{"compound": "monoclinic HfO2", "space_group": "P21/c", "system": "Nb on Hf's site, charge 0, spin 1/2, about C1 symmetry, nucleus: Hf with 7 O at 2.03 to 2.26 Å, 3.28 Å from the atom with the most spin", "method": "DD-PBE0 on HSE06 geometries", "remark": "hardly checked against measurements for such a metal; the isotropic part lacks core polarization", "isotropic ¹⁷⁷Hf hyperfine coupling a [MHz]": 7.51, "axial ¹⁷⁷Hf hyperfine coupling b (A∥ = a + 2b) [MHz]": 0.30}
{"compound": "HfZrO4", "space_group": "Pc", "system": "Cr on Hf's site, polar orthorhombic phase, Hf and Zr in alternate (001) planes, charge -2, spin 2, about C1 symmetry, nucleus: Hf with 7 O at 2.04 to 2.29 Å, 3.69 Å from the atom with the most spin", "method": "r2SCAN on HSE06 geometries", "remark": "hardly checked against measurements for such a metal; the isotropic part lacks core polarization", "isotropic ¹⁷⁷Hf hyperfine coupling a [MHz]": 0.75, "axial ¹⁷⁷Hf hyperfine coupling b (A∥ = a + 2b) [MHz]": 0.07}
{"compound": "tetragonal hafnium orthosilicate", "space_group": "#141", "system": "phosphorus atom occupying a silicon lattice site neighboring an aluminum atom occupying a silicon lattice site, charge -1, spin 1/2, about C1 symmetry, nucleus: Hf with 8 O at 2.10 to 2.27 Å, 3.49 Å from the atom with the most spin", "method": "DD-PBE0 on HSE06 geometries", "remark": "this charge is never the stable one; the isotropic part lacks core polarization", "isotropic ¹⁷⁷Hf hyperfine coupling a [MHz]": -6.76, "axial ¹⁷⁷Hf hyperfine coupling b (A∥ = a + 2b) [MHz]": 0.33}